Calculated properties

Y$_{2}$ScAlN$_{4}$ (space group C2/m), ε = +2% along [010], all other strain components zero / LDA (VWN) / theoretical energy band gap 0.21 eV
Nb$_{4}$Mo (space group I4/m) / PET-OMat-S (machine-learned potential) / average volume per atom 17.7 Å3/atom
Fe$_{6}$GaGe (space group P-6m2), ε$_{biax}$ = -3% in the (0001) plane, all other strains zero / r2SCAN meta-GGA / net spin moment 1.78 μB per atom
Sr3Cd2SnGe (space group C2/c) / r2SCAN meta-GGA / average volume per atom 32.1 Å3/atom
Fe$_{2}$Pt$_{4}$SeS$_{3}$ (space group Cm) / rMS-RPBEl / electronic DOS in a window of about ±0.2 eV centered on the Fermi energy 0.516 states/eV per atom
CdHg2Zn2Se5 (space group R3m), R3m order with 12% unlike pairs / GAM (remark: doubtful: it includes the strain energy of another functional's geometry) / E$_{rel}$ (reference: R3m ordering, 0% unlike pairs) -0.091 meV atom⁻¹
Mg$_{6}$MnO$_{8}$ (space group Fm-3m), +1% [001] uniaxial strain / HSE06 hybrid DFT / maximum spin magnetic moment on a single atom 2.981 μB
HgSc4As4Se (space group R3m) / BLYP / effective mass of electrons 5.31 mₑ
Nb2MoS8 (space group C2/m) / GGA-PBEsol / electronic DOS in a window of about ±0.4 eV centered on the Fermi energy 0.512 states/eV per atom
K$_{2}$S$_{3}$ (space group Cmc2$_{1}$), ε = +2.4% along [100], all other strain components zero / MVS / theoretical E$_{g}$ (direct) 1.841 eV
Pd$_{3}$Cu$_{3}$Au$_{2}$ (space group Cmmm) / r2SCAN meta-GGA / average volume per atom 14.4 Å3/atom
Nb5W4Co (space group P4/mmm), +1.5% biaxial strain in the (100) plane / GGA-PBEsol (remark: not the ground state; doubtful) / electronic DOS in a window of about ±0.2 eV centered on the Fermi energy 0.784 states/eV per atom / strain-induced change in total energy 8.881 meV atom⁻¹ / ⟨σ$_{∥}$⟩ (tension positive) 5.695 GPa
RuCo$_{2}$Ni (space group Cm), external pressure of 8 GPa / GGA-PBEsol / lattice parameter along the a axis 8.195 Å / cell length b 2.488 Å / lattice parameter c 4.292 Å / ρ 10.70 g/cm3 / average distance from each atom to its closest neighbor 2.444 Å / shortest Ru–X distance (X in the first shell) 2.467 Å
C$_{6}$H$_{8}$N$_{2}$O$_{2}$ (space group P2$_{1}$/c), ε$_{biax}$ = -2% in the (010) plane / r2SCAN0 / theoretical energy band gap 4.06 eV
monoclinic ordered Bi₂Se₀.₅S₀.₅Te₂ (space group C2/m, #12), C2/m ordering, 100% unlike pairs / HSE06+D3 / ρ 7.458 g/cm3 / average distance from each atom to its closest neighbor 2.909 Å / lattice parameter along the a axis 14.77 Å / cell length b 8.553 Å / lattice parameter c 11.50 Å / conventional unit cell angle β 116.7 °
SrPtBr$_{6}$ (space group R-3), constrained to the SrNiBr$_{6}$ lattice / PET-OMat-S (machine-learned potential) / bulk modulus B 29 GPa